Computed values

With PBEsol, we obtain for A15 Zr3Au in Pm-3n, #223 a volumetric mass density of 9.67 g/cc and an electronic density of states at the Fermi level N(EF) of 1.05 per eV per atom.

Calculations on Ni3CuH2 in Cmmm with r2SCAN yield a largest atomic magnetic moment of 0.46 Bohr magnetons, a μ_0M_s of 0.15 T, an absolute value of the spin polarization at EF of 44 % and an energetic preference for ferromagnetism over the lowest-lying alternative ordering of 9 meV per magnetic atom.

With r2SCAN, we obtain for LuPt2Sn2 in P6_3/mmc, #194 a volumetric mass density of 12.08 g/cc, a ΔE vs. competing phases of 22 meV/atom, a cohesive energy of the solid of 5.34 eV atom⁻¹ and an electronic density of states at the Fermi level N(EF) of 0.48 per eV per atom.

With r2SCAN, we obtain for CsReO3S in Pnma a net spin moment of 0.00 μB/atom.

Calculations on TlSr(NO2)3 in Cm, #8 with G0W0 with spin-orbit coupling yield a calculated band gap of 6.38 eV.

Calculations on LiV2O3(OH) in P21/m with r²SCAN+U+rVV10 yield a volumetric mass density of 3.98 g/cc.

Calculations on PdCl2 in C2/m, #12 with G₀W₀@r²SCAN (with r²SCAN's spin-orbit coupling added) yield a calculated direct bandgap Eg,dir (G0W0 with SOC) of 2.81 eV and a calculated ΔEg (direct minus fundamental, SOC-corrected G0W0) of 0.27 eV.

Calculations on NaAlSiS4 in I-4, #82 with HSE06 yield a calculated Eg (direct) of 5.14 eV, a volumetric mass density of 2.05 g/cc and a ΔE vs. competing phases of 27 meV/atom.

Calculations on Ce6CoBi2 in P2_1/c, #14 with r2SCAN yield an average volume per atom of 32.3 Å^3/atom.

Calculations on FrAuO2 in Cmcm, #63 with r²SCANh yield a calculated Eg (direct) of 3.26 eV, a volumetric mass density of 7.28 g/cc and a ΔE vs. competing phases of -135 meV/atom.

With r²SCAN+rVV10, we obtain for MgCr2S4 in Fd-3m, #227 an average volume per atom of 18.7 Å^3/atom.

Calculations on K2NiRuO6 in Fm-3m with r²SCAN+rVV10 yield a net spin moment of 0.00 μB/atom.